DFT results

formula & case & theory & remark & result \\
\hline
initially clean GaN(101̄0) with 1.0 adsorbed HF molecules per nm² & surface unit cell of 0.99 nm² & HSE06//r2SCAN+rVV10 & - & vacuum level shift relative to the unmodified surface, referenced to the electrostatic potential deep in the slab 0.49 eV \\
hydroxylated monoclinic HfO₂(1̄11) with 2.3 terminal and 2.3 bridging OH/nm² & reaction (O)2Hf(C5H5)(NMe2)* + H2O → (O)2Hf(C5H5)(OH)* + HNMe2 (co-reactant's ligand exchange; following O-H* + HfCp(NMe2)3 → O-Hf(C5H5)(NMe2)2* + HNMe2 and then O-H* + O-Hf(C5H5)(NMe2)2* → (O)2Hf(C5H5)(NMe2)* + HNMe2; the grafted Hf is bonded to three O of the surface), surface cell area 1.31 nm² & rev-vdW-DF2//r2SCAN+rVV10 & r2SCAN+rVV10 missed its lab check on barriers; the barrier may be largely the molecule's release from another site & activation barrier from the adsorbed state 0.86 eV; ΔETS with reactants at infinite separation as reference -0.27 eV; activation energy of the reverse reaction starting from the adsorbed products 1.41 eV; Ea,overall incl. desorption (largest energy increase from any state to a later one) 1.07 eV \\
α-cristobalite SiO2(101) with 4.9 single silanols per nm² & reaction O-H* + TiI4 → O-TiI3* + HI (first ligand exchange), 1.63 nm² cell & transition-state theory on r2SCAN+rVV10 & this method missed its lab check on barriers & log10 reaction rate (s⁻¹ per free site, from the gas, 1 Torr, 100 °C) -0.2; log10 reaction rate (s⁻¹ per free site, from the gas, 1 Torr, 200 °C) -0.4; log10 reaction rate (s⁻¹ per free site, from the gas, 1 Torr, 300 °C) -0.5; log10 reaction rate (s⁻¹ per free site, from the gas, 1 Torr, 400 °C) -0.6; log10 k for the surface reaction of the adsorbed reactant (k in s⁻¹, 100 °C) 4.1; log10 k for the surface reaction of the adsorbed reactant (k in s⁻¹, 200 °C) 5.8 \\
OH-terminated amorphous InGaZnO₄ (6.9 OH nm⁻²) & C atom (in CH3O; bonded to 3 H and O) of reacted MeOH (split into CH3O (on Ga) and H (on O)), θ = 0.86 nm⁻² & PBEsol ΔSCF on r2SCAN+rVV10 geometries & not checked against measurements; one small patch, and a learned potential made the glass; the surface is metastable, as it has a lower form; other products may be lower & C 1s XPS chemical shift from C bound to 3 H and one O in gaseous methanol -1.57 eV \\